Computed values

Crystal; Space group; Theory; Remark; Result
sodium bismuth tin oxide NaBiSn2O6; C2/m; MACE-MPA-0 (machine-learned potential); -; "VRH shear modulus G 27.57 GPa; E_Hill 69.41 GPa; VRH Poisson's ratio 0.259; longitudinal acoustic velocity (polycrystalline average) 3.908 km s⁻¹; shear sound speed (polycrystalline) 2.229 km s⁻¹; elastic Debye temperature θD 287.3 K"
plutonium germanide PuGe2; P6/mmm; rMS-RPBEl; not the ground state; magnetic moment 1.9 Bohr magnetons per atom
TaNb3As4Se4; C2; HSEsol; -; DOS within ~0.4 eV of EF 0.390 states/eV per atom
barium zirconium titanium oxide BaZrTi2O7; C2; HSE; -; computed Eg^dir 5.547 eV